Task: estimate the derived from a search for surface states (r²SCAN+rVV10) result for cubic ordered Cd0.25Zn0.75Se (P-43m, no. 215).
Answer: share of the crystal's semilocal gap that the face keeps 98 %

Task: estimate the r²SCAN+rVV10 result for the (01-12) facet of rhombohedral NaBiF6 (sodium hexafluorobismuthate) (R-3, no. 148).
Answer: semilocal electron affinity 6.79 eV and semilocal ionisation energy 10.64 eV

Task: estimate the RPBE result for triclinic Ag19Cu21(010) surface (P1, no. 1).
Answer: surface energy 0.8 J/m2

Task: estimate the r²SCAN+U result for TlBa8Cr7F40 (P1) (remark: the magnetic order is undecided).
Answer: largest atomic moment 2.38 μB, magnetisation 0.04 T and lead of parallel spins over the best other order -0.6 meV per magnetic atom

Q: What does r²SCAN give for monoclinic ReCa3O6 (P2_1/c, no. 14)?
A: The density is 5.23 g/cm³, the energy above competing phases is 6 meV/atom and the cohesive energy is 5.84 eV/atom.

Q: What does HSE06 with spin-orbit coupling where it matters, averaged at 300 K, over all directions give for thiogallate-type SnHg2Se4?
A: The mean hole mass in HSE06 is 0.62 mₑ.

Q: What does HSE give for tetragonal ordered ZnSn0.5Ge0.5P2 (I-4, no. 82)?
A: The energy of formation is -0.3 eV/atom.

Q: What does r²SCAN give for orthorhombic CrW (Cmmm, no. 65)?
A: The largest atomic moment is 1.92 μB, the magnetisation is 0.00 T, the size of the spin polarisation at Fermi level is 0.00 % and the lead of parallel spins over the best other order is -158 meV per magnetic atom.

Task: estimate the r²SCAN result for tetragonal Ga3Sr5 (I4/mcm, no. 140).
Answer: largest atomic moment 0.21 μB, magnetisation 0.02 T, size of the spin polarisation at Fermi level 46 % and lead of parallel spins over the best other order 13 meV per magnetic atom

Q: What does r²SCAN give for monoclinic W2As3 (C2/m, no. 12)?
A: The shear modulus is 86 GPa and the Young's modulus is 215 GPa.

Q: What does r²SCAN give for rhombohedral NbTa2C2 (R-3m, no. 166)?
A: The energy of formation is -0.7 eV/atom.

Task: estimate the r²SCAN result for cubic ordered In0.875Al0.125As (F-43m, no. 216).
Answer: net moment 0.0 μB/atom